compound; space group; theory; mean atomic volume [A^3/atom]
rhombohedral V5Si; R-3m; HISS; 13